- PtSc6O12 [R-3, #148]: r²SCAN mean Pt on-site force constant 739 N/m, mean Sc on-site force constant 214 N/m, mean O on-site force constant 196 N/m
- Sr4Hf3SnO12 [P-1, #2]: r²SCAN mean Sr on-site force constant 106 N/m, mean Hf on-site force constant 387 N/m, mean Sn on-site force constant 431 N/m, mean O on-site force constant 184 N/m
- Ba2GaNbO6 [Fm-3m, #225]: r²SCAN mean Ba on-site force constant 135 N/m, mean Ga on-site force constant 198 N/m, mean Nb on-site force constant 449 N/m, mean O on-site force constant 171 N/m
- CaMg2N2 [P-3m1]: r²SCAN mean Ca on-site force constant 122 N/m, mean Mg on-site force constant 185 N/m, mean N on-site force constant 165 N/m
- RbCaBr3 [Pnma]: r2SCAN+rVV10 mean Rb on-site force constant 25 N/m, mean Ca on-site force constant 85 N/m, mean Br on-site force constant 44 N/m
- Y5Ge2O12 [C2/m, #12]: r²SCAN mean Y on-site force constant 194 N/m, mean Ge on-site force constant 317 N/m, mean O on-site force constant 185 N/m
- Li5TcO6 [C2/m, #12]: r²SCAN mean Li on-site force constant 58 N/m, mean Tc on-site force constant 656 N/m, mean O on-site force constant 211 N/m
- wurtzite-kesterite Ag2ZnSiS4: r²SCAN mean Ag on-site force constant 46 N/m, mean Zn on-site force constant 103 N/m, mean Si on-site force constant 288 N/m, mean S on-site force constant 158 N/m
- Ag3NSeO3 [R3c, #161]: r²SCAN mean Ag on-site force constant 91 N/m, mean N on-site force constant 253 N/m, mean Se on-site force constant 730 N/m, mean O on-site force constant 214 N/m
- Mg2MnNbO6 [P1, #1]: r2SCAN+U mean Mg on-site force constant 166 N/m, mean Mn on-site force constant 298 N/m, mean Nb on-site force constant 480 N/m, mean O on-site force constant 209 N/m
- BaZrN2 [P4/nmm]: r²SCAN mean Ba on-site force constant 76 N/m, mean Zr on-site force constant 378 N/m, mean N on-site force constant 171 N/m
- Cs2Th(NO3)6 [P2_1/c, #14]: r²SCAN mean Cs on-site force constant 26 N/m, mean Th on-site force constant 323 N/m, mean N on-site force constant 948 N/m, mean O on-site force constant 385 N/m
- BaLa2S4 [I-42d, #122]: r2SCAN+rVV10 mean Ba on-site force constant 106 N/m, mean La on-site force constant 107 N/m, mean S on-site force constant 87 N/m
- BiIrTe [P2_13, #198]: r²SCAN mean Bi on-site force constant 177 N/m, mean Ir on-site force constant 212 N/m, mean Te on-site force constant 183 N/m
- Na3MoO3F3 [R3, #146]: r²SCAN mean Na on-site force constant 59 N/m, mean Mo on-site force constant 886 N/m, mean O on-site force constant 270 N/m, mean F on-site force constant 104 N/m
- Ca3ScRhO6 [R-3c, #167]: r²SCAN mean Ca on-site force constant 117 N/m, mean Sc on-site force constant 282 N/m, mean Rh on-site force constant 582 N/m, mean O on-site force constant 178 N/m